Computed values

Compound	Symmetry	Case	Method	Result
antiperovskite Ca3SnO	Pm-3m	+6.75% shear strain between [001] and [110]	GGA-PBEsol	energy relative to the unstrained structure 16.67 meV per atom; shear component of the stress tensor 3.640 GPa
monoclinic ordered GeS0.5Te0.5	Pm, no. 6	+1.5% shear strain between [001] and [010]	CHGNet 0.3.0 (machine-learned potential)	energy relative to the unstrained structure -1.603 meV per atom; shear component of the stress tensor -0.050 GPa
trigonal ordered GaTe0.25Se0.75	P3m1, no. 156	+0.5% uniaxial strain along [0001]	SevenNet-0+D3(BJ) (machine-learned potential)	energy relative to the unstrained structure 0.073 meV per atom; uniaxial stress (+ tensile, − compressive) 0.164 GPa
TaMo3S8	Imm2	+0.5% uniaxial strain along [001]	PBE+D3(BJ)	energy relative to the unstrained structure 0.233 meV per atom; uniaxial stress (+ tensile, − compressive) 1.018 GPa
tetragonal STO	P4/mbm, no. 127	+0.8% biaxial strain in the (110) plane	PET-OMAD-S+D3(BJ) (machine-learned potential)	energy relative to the unstrained structure 1.799 meV per atom; average in-plane stress (σxx + σyy)/2 (tensile > 0) 3.049 GPa
SnSSe	-	sheet, +0.75% uniaxial strain in its plane, at right angles to a shortest lattice vector	CHGNet 0.3.0 (machine-learned potential)	energy relative to the unstrained structure 0.118 meV per atom; uniaxial membrane stress (negative in compression) 0.118 N/m
tetragonal Al2Cu	I4/mmm, no. 139	-1% uniaxial strain along [100]	PET-MAD-S 1.6 (machine-learned potential)	energy relative to the unstrained structure 0.561 meV per atom; uniaxial stress (+ tensile, − compressive) -1.305 GPa
monoclinic Nb2Mo2CN3	P2/m, no. 10	-2% uniaxial strain along [010]	SevenNet-0 (machine-learned potential)	energy relative to the unstrained structure 2.333 meV per atom; uniaxial stress (+ tensile, − compressive) -3.470 GPa
nickel thiophosphate	-	freestanding sheet, +3% biaxial strain in its plane	PET-OMAD-S (machine-learned potential)	energy relative to the unstrained structure 17.09 meV per atom; average in-plane stress σ2D (+ tensile, − compressive) 3.063 N/m
tetragonal Pb2HfZrO6	P4mm, no. 99	+1.6% biaxial strain in the (110) plane	r²SCAN	energy relative to the unstrained structure 5.514 meV per atom; average in-plane stress (σxx + σyy)/2 (tensile > 0) 3.913 GPa
tetragonal calcium titanium oxide	-	+2.25% uniaxial strain along [100]	rigid-ion Morse (force field)	energy relative to the unstrained structure 4.162 meV per atom; uniaxial stress (+ tensile, − compressive) 5.217 GPa
cubic Ga4PN3	P-43m, no. 215	+2% biaxial strain in the (111) plane, other dimensions held	GFN1-xTB (tight binding)	energy relative to the unstrained structure 7.496 meV per atom; average in-plane stress (σxx + σyy)/2 (tensile > 0) 3.774 GPa
tetragonal ordered In0.5Al0.5P	P-4m2, no. 115	+1% uniaxial strain along [001]	GGA-PBE	energy relative to the unstrained structure 0.501 meV per atom; uniaxial stress (+ tensile, − compressive) 0.677 GPa
SnGeSSe3	P3m1	+2% uniaxial strain along [1-100], other dimensions held	r²SCAN+D3(BJ)	energy relative to the unstrained structure 3.456 meV per atom; uniaxial stress (+ tensile, − compressive) 2.360 GPa
rhombohedral In3Ga2P2As3	R3m, no. 160	+1% biaxial strain in the (0001) plane	SevenNet-0 (machine-learned potential)	energy relative to the unstrained structure 1.526 meV per atom; average in-plane stress (σxx + σyy)/2 (tensile > 0) 0.932 GPa
orthorhombic CsAuSe	Cmcm, no. 63	+0.75% biaxial strain in the (001) plane	MACE-MPA-0 (machine-learned potential)	energy relative to the unstrained structure 0.248 meV per atom; average in-plane stress (σxx + σyy)/2 (tensile > 0) 0.135 GPa
MgZnO2	P3m1	-1.5% uniaxial strain along [11-20]	GGA-PBEsol	energy relative to the unstrained structure 1.076 meV per atom; uniaxial stress (+ tensile, − compressive) -1.848 GPa
monoclinic Ti2PtNiSi2	P21/m, no. 11	+3.38% shear strain between [100] and [010]	MACE-MPA-0 (machine-learned potential)	energy relative to the unstrained structure 6.335 meV per atom; shear component of the stress tensor 4.197 GPa
trigonal PbSi3C4	P3m1, no. 156	+1.5% uniaxial strain along [11-20]	MACE-MPA-0 (machine-learned potential)	energy relative to the unstrained structure 2.413 meV per atom; uniaxial stress (+ tensile, − compressive) 4.114 GPa
corundum-type gallium(III) oxide	-	-1% biaxial strain in the (0001) plane	PET-OMAD-S (machine-learned potential)	energy relative to the unstrained structure 2.720 meV per atom; average in-plane stress (σxx + σyy)/2 (tensile > 0) -4.512 GPa
monoclinic In2Au2O3S3	C2, no. 5	+2% biaxial strain in the (100) plane	SevenNet-0 (machine-learned potential)	energy relative to the unstrained structure 1.941 meV per atom; average in-plane stress (σxx + σyy)/2 (tensile > 0) 0.862 GPa
In3GaAl2N6	Cm	-3% uniaxial strain along [100]	GGA-PBEsol	energy relative to the unstrained structure 7.623 meV per atom; uniaxial stress (+ tensile, − compressive) -5.958 GPa
orthorhombic ordered Zr0.25Ti0.75O2	Immm, no. 71	-1% biaxial strain in the (001) plane	PET-OMat-S (machine-learned potential)	energy relative to the unstrained structure 4.126 meV per atom; average in-plane stress (σxx + σyy)/2 (tensile > 0) -5.988 GPa
Pd2Au3Cu2Si3	P2/m	+1.6% uniaxial strain along [010], other dimensions held	GGA-PBEsol	energy relative to the unstrained structure 2.165 meV per atom; uniaxial stress (+ tensile, − compressive) 2.926 GPa